Computed values

With PBEsol, we obtain for the Sc2FeAl4Ge2 (100) surface (I4/mmm) (t_film = 8.0 Å) a density of states within about 0.2 eV of the Fermi level of 0.576 states/eV per atom, a spin polarisation near the Fermi level of 10.77 % and a largest spin moment on one atom of 0.911 μB.

Calculations on Cd_In⁰ (site 2 of 2) in CdIn2SnO6 (R3) (pure-element reservoirs, 30-atom supercell) with optB88-vdW (remark: doubtful: it includes the strain energy of another functional's geometry) yield a defect formation energy of 2.89 eV.

Calculations on the Ga5AlP4As2 (010) surface (Cm) (t_film = 11.7 Å) with HSE06 yield a calculated band gap of 1.71 eV.

With HSE06, we obtain for Ru2Co3 (C2/m) a calculated band gap of 0.00 eV.

With PBEsol, we obtain for Sr2HfTe4 (Pbam) (remark: doubtful: the gap is so narrow that the bands may be inverted) a mean electron mass of 0.36 electron masses.

Calculations on the BaMg2AgSi (100) surface (I4mm) (t_film = 4.5 Å) with HSEsol yield a work function of 2.36 eV.

With WC, we obtain for the D019 MoCo3 (0001) surface (t_film = 8.1 Å) a net moment of 0.33 μB per atom.

Calculations on Te_Si⁰ (4-fold site) in a sheet of silicon sesquitelluride (30-atom host supercell) with r2SCAN yield a height between the outermost atoms of 3.761 Å, a mean outward shift of the defect site's first shell of neighbours of 0.244 Å and a largest shift of a host atom of 0.494 Å.

Calculations on a two-dimensional structure of ZrSnTeS3 with HSE12s (remark: doubtful: this k-mesh is coarse for a metal) yield a work function of 5.78 eV.

With PBEsol, we obtain for Na_In in indium metal (Im-3m) (substituted fraction x = 1/32) (remark: doubtful) a density of states within about 0.4 eV of the Fermi level of 0.511 states/eV per atom.

With r2SCAN, we obtain for the (001) surface of Pt3Ge2Si2 (C2/m) (14.9 Å film) a surface energy of 1.26 J/m².

Calculations on the TiW2CrN2 (110) surface (P4mm) (t_film = 4.2 Å) with r2SCAN yield a work function of 3.98 eV.